Calculated properties

r²SCAN gives CdGa4ON4 (Cmc21) a formation energy of -0.73 eV/atom.
r²SCAN predicts that cubic RbTaN2 (rubidium tantalum nitride) (Fd-3m) has a formation energy of -1.06 eV/atom.
r2SCAN+rVV10 gives trigonal CoTe5 (cobalt telluride) (P-3m1) a formation energy of 0.01 eV/atom.
r²SCAN predicts that monoclinic Ti8C4Bi (C2/m) has a formation energy of -0.73 eV/atom.
HSE06+D3 predicts that rhombohedral SnGeSeS (R3m) has a formation energy of -0.33 eV/atom.
r²SCAN gives tetragonal Fe2Pd intermetallic (I4/mmm) a formation energy of -0.04 eV/atom.
r2SCAN+rVV10 predicts that rhombohedral SnPt4Ge3Te4 (R3) has a formation energy of -0.49 eV/atom.
r2SCAN+rVV10 gives triclinic TaTi3Hf3CoO16 (P1) a formation energy of -3.27 eV/atom.
r²SCAN gives tetragonal CaMgAu4O8 (calcium magnesium gold oxide) (I-4) a formation energy of -1.09 eV/atom.
r2SCAN+rVV10 predicts that monoclinic Zn3In8Sn3N14 (zinc indium tin nitride) (P21) has a formation energy of -0.14 eV/atom.
r²SCAN gives rhombohedral Cu3ZnGa2 intermetallic (R3m) a formation energy of -0.06 eV/atom.
r²SCAN gives NaSi2As3 (Cc) a formation energy of -0.15 eV/atom.
r2SCAN+U predicts that tetragonal Mn2HF3 (P42/m) has a formation energy of -2.19 eV/atom.
r²SCAN gives rhombohedral Zn2SiS2 (R3m) a formation energy of -0.72 eV/atom.
GGA-PBEsol gives Zr2ReCN (P4/nmm) a formation energy of -1.20 eV/atom.
r²SCAN gives tetragonal SrRh2Si2 (strontium rhodium silicide) (I4/mmm) a formation energy of -0.98 eV/atom.